Calculated properties

[DFT-PBEsol] ordered Na0.5Li0.5CrF4 [Immm], biaxially strained by +2.4% in the (100) plane: net magnetization = 0.50 μ_B/atom
[DFT-r2SCAN] V11NaO17 [Cm]: net magnetization = 0.07 μ_B/atom
[DFT-PBEsol] MnB2 [P6/mmm] (remark: not the ground state): net magnetization = 0.58 μ_B/atom [measured: saturation moment per atom 0.0633 μB (AlB2 type)]
[DFT-PBEsol] ordered Hf0.5Ti0.5CrN2 [P2/m]: net magnetization = 0.51 μ_B/atom
[DFT-r2SCAN] MnFe2Pd4Ni5 [Pmm2], +2.4% biaxial strain in the (100) plane: net magnetization = 1.26 μ_B/atom
[PBE+U] CaVFeO4 [Pnma]: net magnetization = 0.00 μ_B/atom
[optB88-vdW] Ti2NbHfO8 [Cmm2], under 2.5 GPa pressure: net magnetization = 0.07 μ_B/atom
[DFT-r2SCAN] iron triantimonide skutterudite: net magnetization = 0.25 μ_B/atom